DFT results

At the r2SCAN level, AgTi$_{4}$(PO$_{4}$)$_{6}$ [P$\bar{1}$, No. 2] shows an occupation n_4d per Ag atom of 9.5, a centroid of the occupied Ag 4d PDOS (E$_{VBM}$ = 0) of -2.43 eV, an occupation n_3d per Ti atom of 1.9, a centroid of the occupied Ti 3d PDOS (E$_{VBM}$ = 0) of -4.01 eV, an occupation n_3p per P atom of 1.0 and a centroid of the occupied P 3p PDOS (E$_{VBM}$ = 0) of -5.25 eV.
According to r2SCAN+rVV10, C$_{7}$H$_{15}$ClN$_{2}$O [P2$_{1}$, No. 4] has a conduction-band effective mass at 15° from the a axis of 2.6 m0, a conduction-band effective mass at 15° from the normal to the (001) plane of 4.1 m0 and an electron effective mass along the b axis of 4.6 m0.
At the r2SCAN level, AcCdIO$_{6}$ [P312, No. 149] shows a d$_{NN}$(I–O) of 1.89 angstrom, a d$_{NN}$(Cd–O) of 2.28 angstrom and a d$_{NN}$(Ac–O) of 2.53 angstrom.
According to r2SCAN+rVV10, C3H12GaP [P21/m] has an E(VB) − E(VB−1) of 0.00 eV.
At the r2SCAN+rVV10 shifted to the HSE06 gap level, C$_{2}$H$_{5}$O$_{3}$Re [P2$_{1}$/c, No. 14] shows a n (λ = 589 nm, E at 29° to a) of 1.83, a refractive index along the b axis at 589 nm of 1.90 and a RI at 589 nm (46° from the c axis) of 1.93.
According to r2SCAN, CaYZnIn [P4mm, No. 99] has a real part of the dielectric constant at a wavelength of 633 nm of 2.8 and a dielectric loss factor ε″ at 633 nm wavelength of 21.
At the r2SCAN level, NbMo$_{6}$ [R$\bar{3}$m, No. 166] shows a bulk modulus B$_{0}$ of 258 GPa.
According to HSE06, Ba$_{6}$Ge$_{2}$ON [P2$_{1}$/c, No. 14] has a calculated VBM–CBM gap of 0.00 eV.
At the r2SCAN level, Li$_{4}$Al$_{3}$Ge$_{3}$O$_{12}$Cl sodalite shows a convex hull distance ΔE$_{hull}$ of 12 meV/atom, an atomization energy per atom of 5.25 eV/atom and a density of 2.90 g/cm³.
At the r2SCAN + spin-orbit coupling level, manganese carbonate [P2/c] shows an anisotropy constant K of 0.15 MJ/m³ and a magnetic anisotropy ΔE of 0.051 meV per magnetic atom.
At the r2SCAN level, Mo$_{5}$Cr$_{3}$ [Cmmm, No. 65] shows a free-carrier plasma frequency of 6.01 eV, an RMS Fermi velocity of 6.24 ×10⁵ m/s, a λ × ρ$_{0}$ of 8.96 ×10⁻¹⁶ Ω m², a minimum unscreened plasma frequency of 5.73 eV, a highest plasma frequency ω$_{p}$ in any direction of 6.15 eV and a product of resistivity and electron mean free path along the most favourable axis of 8.48 ×10⁻¹⁶ Ω m².
According to r2SCAN, D011 NiAl$_{3}$ has an occupation n_3d per Ni atom of 8.9, a centroid of the occupied Ni 3d PDOS (E$_{F}$ = 0) of -2.87 eV, an occupation n_3p per Al atom of 2.2 and a centroid of the occupied Al 3p PDOS (E$_{F}$ = 0) of -4.25 eV.